First-principles data

| compound | space group | system | theory | remark | result |
|---|---|---|---|---|---|
| ordered Ga₀.₂Al₀.₈As | Imm2, orthorhombic | (100) surface plane, slab thickness = 6.0 Å | DFT-LDA | doubtful: it includes the strain energy of another functional's geometry | surface energy per unit area 0.9 J/m² |
| C₃MoN₃Nb₂Ta₂W | Cm, monoclinic | - | PET-OMat-S (machine-learned potential) | - | vt (polycrystal) 3.731 km s⁻¹; Debye temperature ΘD from the average sound velocity 561.2 K |
| Li₄O₈SeTe | Amm2, orthorhombic | - | HSE06@PBE | - | calculated energy band gap 4.4 eV |
| ordered Na₀.₅Li₀.₅S | C2/m, monoclinic | (010) surface plane, slab thickness = 9.2 Å | DFT (PBE) | - | E_vac − E_VBM 4.9 eV |
| AsGa₂N | P3m1, trigonal | - | DFT (PBE) | - | density of electronic states g(E) within roughly 0.2 eV on either side of the Fermi level 0.145 states/eV per atom |
| InGaSe2 | R3m | neutral In vacancy, 28-atom cell | PBE+D4 | doubtful: the moment doesn't fit the electron count, so bands are partly filled on this k-mesh | total spin moment ms of the cell 0.510 μB; largest on-site spin moment 0.082 μB |
| AlSc₂ | P6₃/mmc, hexagonal | (101̄0) surface plane, slab thickness = 4.2 Å | MACE-MPA-0 (machine-learned potential) | - | surface energy per unit area 1.3 J/m² |
| CGeSi₄ | Imm2, orthorhombic | (010) surface plane, slab thickness = 5.5 Å | DFT (PBEsol) | - | surface energy per unit area 1.4 J/m² |
| Si5C7 | Cm | - | PET-MAD-S 1.6 (machine-learned potential) | - | ΔHf 0.4 eV per atom |
| D019 Fe₃Sn | P6₃/mmc, hexagonal | point defect Zn_Sn, 25% Zn doping | DFT (PBE) | - | density of electronic states g(E) within roughly 0.4 eV on either side of the Fermi level 0.696 states/eV per atom; spin polarisation near the Fermi level -30.06 %; total spin moment ms of the cell 27.83 μB; largest on-site spin moment 2.412 μB |
| AsIn | - | (001) slab, thickness ≈ 14 Å | DFT (PBE) | - | lattice parameter a 4.058 Å; mean nearest-neighbor separation 2.836 Å; z_max − z_min of the atomic positions 11.70 Å |
| ordered ZnSe₀.₂₅S₀.₇₅ | P4̄3m, cubic | - | DFT (PBE) | - | mean electronic dielectric constant ε∞ 6.251; directionally averaged long-wavelength refractive index 2.500; birefringence (ne − no) 0.000 |